Compound  Space group  System  Functional  Remark  Result
YAu₅As  No. 123  with the lattice vectors of YPt₅As  HISS  -  density of states within about 0.2 eV of the Fermi level 0.307 states/eV per atom
ZrV₂S₄Se₂  No. 164  (0001) plane strained biaxially by -1.5%  r2SCAN+rVV10  -  density of states within about 0.2 eV of the Fermi level 0.327 states/eV per atom; spin polarisation near the Fermi level 82.98 %; largest spin moment on one atom 1.242 μB; energy relative to the unstrained cell 4.199 meV/atom; mean in-plane stress, positive in tension -2.395 GPa
VAg₃Cu₂  No. 123  -  r²SCAN  not the ground state; doubtful  density of states within about 0.2 eV of the Fermi level 0.647 states/eV per atom; Drude plasma energy (mean over directions) 5.135 eV; Drude plasma energy (in the basal plane) 5.569 eV; Drude plasma energy (along c) 4.131 eV; resistivity times mean free path, ρλ (mean over directions) 9.862 10⁻¹⁶ Ω m²; resistivity times mean free path, ρλ (in the basal plane) 8.396 10⁻¹⁶ Ω m²
ZrPtGa  No. 194  -  HSE  -  density of states within about 0.2 eV of the Fermi level 0.497 states/eV per atom
MoSi  No. 198  with the lattice vectors of VSi  MGGAC  -  density of states within about 0.2 eV of the Fermi level 0.563 states/eV per atom
BaAu₃Ga  No. 107  with the lattice vectors of BaAu₃Si  optB88-vdW  -  density of states within about 0.2 eV of the Fermi level 0.470 states/eV per atom
ZrAgAl  P-6m2  -0.75% uniaxial strain along [0001]  SOGGA  -  density of states within about 0.2 eV of the Fermi level 0.719 states/eV per atom; mean Fermi velocity 3.527 10⁵ m/s; energy relative to the unstrained cell 0.383 meV/atom; uniaxial stress, positive in tension -0.493 GPa
NbTa₂Mo₆  No. 162  -  r²SCAN  -  density of states within about 0.2 eV of the Fermi level 0.469 states/eV per atom
LaRuAsO  No. 129  -  mBEEF  -  density of states within about 0.2 eV of the Fermi level 0.237 states/eV per atom
InB₄P₃As₂  No. 160  under 1.5 GPa  HSE  -  density of states within about 0.2 eV of the Fermi level 0.133 states/eV per atom
RuPdAs  No. 129  -  r²SCAN  -  density of states within about 0.2 eV of the Fermi level 1.171 states/eV per atom; Drude plasma energy (mean over directions) 3.796 eV; Drude plasma energy (in the basal plane) 4.189 eV; Drude plasma energy (along c) 2.852 eV; resistivity times mean free path, ρλ (mean over directions) 9.698 10⁻¹⁶ Ω m²; resistivity times mean free path, ρλ (in the basal plane) 8.608 10⁻¹⁶ Ω m²
MgZr₃  No. 221  -  HSE  -  density of states within about 0.2 eV of the Fermi level 0.809 states/eV per atom
LaAg4In2  I4/mmm  -  vdW-DF2  -  density of states within about 0.2 eV of the Fermi level 0.503 states/eV per atom
Pt₂NiGa  No. 123  sheared by +2.25% between the [001] and [100] axes  SCAN+rVV10  -  density of states within about 0.2 eV of the Fermi level 0.401 states/eV per atom; mean Fermi velocity 3.660 10⁵ m/s; spin polarisation near the Fermi level -49.26 %; largest spin moment on one atom 0.763 μB
Ta₄AuC₂S  No. 187  -  HSE  -  density of states within about 0.2 eV of the Fermi level 0.234 states/eV per atom
Rh₂AuAl  No. 123  -  GGA-PBEsol  -  density of states within about 0.2 eV of the Fermi level 0.931 states/eV per atom; mean Fermi velocity 3.049 10⁵ m/s
TaV₂Mo₅  No. 139  -  r2SCAN+SOC  -  density of states within about 0.2 eV of the Fermi level 0.508 states/eV per atom
SbSeH  No. 2  -  r2SCAN+rVV10  -  density of states within about 0.2 eV of the Fermi level 0.261 states/eV per atom
Hf₄RhAg  No. 123  -  MS0  -  density of states within about 0.2 eV of the Fermi level 0.522 states/eV per atom
Au₂LiZn₄  No. 166  -  rev-vdW-DF2  -  density of states within about 0.2 eV of the Fermi level 0.288 states/eV per atom
Zr₃Nb₃Ir₂  No. 155  with the lattice vectors of Ti₃Nb₃Ir₂  HSEsol+SOC  -  density of states within about 0.2 eV of the Fermi level 0.520 states/eV per atom
Y2AuZnSi2  P-6m2  -  AM05+U+SOC  -  density of states within about 0.2 eV of the Fermi level 0.621 states/eV per atom
HfSn₂Se₅Te  No. 8  -  r2SCAN+SOC  -  density of states within about 0.2 eV of the Fermi level 0.224 states/eV per atom
HfFeIrZn  F-43m  -  PBEsol+SOC  -  density of states within about 0.2 eV of the Fermi level 1.163 states/eV per atom; largest spin moment on one atom 1.081 μB; largest orbital moment on one atom, in size 0.092 μB